DFT results

crystal	system	method	remark	¹⁷O quadrupolar coupling constant C_Q [MHz]
amorphous InGaZnO4 (cooled at 270 K/ps)	O atom (bonded to 1 In and 2 Ga at 1.80 to 2.38 Å), defect-free, quenched sample 1	HSE06 on r2SCAN geometries	such values missed their lab check; a learned potential made the glass	4.79